{"compound": "SiO2 on Si(110) (model 2)", "system": "Si atom (bonded to 3 Si at 2.34 to 2.37 Å; 0.0 Å from the defect's centre; 1.5 Å into the Si from the interface) at a Si dangling bond (backed by three Si, a centre of the Pb family) (charge +1; 1.5 Å into the Si from the interface) in a stack", "method": "hybrid DFT (HSE06)", "remark": "one small model of the interface", "net charge on Si from ground-state IAO population analysis [e]": 0.13}